At the r2SCAN meta-GGA level, orthorhombic Pd2 Zn1 (210) (space group Pnma) shows a surface formation energy of 1.4 J/m^2.
At the r2SCAN, Reuss's bound at 300 K level, orthorhombic Pd1 Sc1 Zn1 (space group Cmcm) shows a Reuss bulk modulus K$_{R}$ at 300 K (r2SCAN) of 108.0 GPa.
At the r2SCAN meta-GGA level, tetragonal Be1 S4 Y5 (001) (space group I4/m) shows a work function φ of 2.9 eV.
According to Meep, on r2SCAN+rVV10, Sc3AsTe3 (space group P21/m) has a wire-grid polarizer extinction ratio at 365 nm of 23.2 dB and a pass-axis transmittance of the wire grid at 365 nm of 67 %.
At the vdW-DF-cx level, trigonal Br3 La4 P2 (space group P$\bar{3}$m1) shows a cell volume per atom of 29 Å^3/atom.
According to r2SCANh, monoclinic Ca2 Li4 Mg1 N6 Si2 (space group C2/m) has a computed bandgap of 4.5 eV.
According to r2SCAN meta-GGA, rhombohedral Co10 Cr1 Ga5 Mn4 (space group R$\bar{3}$m) has an E$_{f}$ of -0.2 eV atom⁻¹.
Measurements on HgTe (F-43m) find a thermal conductivity of 0.02 W/(cm K). At the Boltzmann equation in PBEsol level, HgTe (space group F-43m) (temperature: 300) (remark: without scattering by electrons) shows an average phonon thermal conductivity at 300 K from Boltzmann transport with the PBEsol functional of 1.89 W m⁻¹ K⁻¹, a smallest eigenvalue of κ$_{lat}$ (PBEsol, phonon BTE, T = 300 K) of 1.89 W m⁻¹ K⁻¹ and a lattice thermal conductivity anisotropy κ$_{max}$/κ$_{min}$ at 300 K (PBEsol, BTE) of 1.00.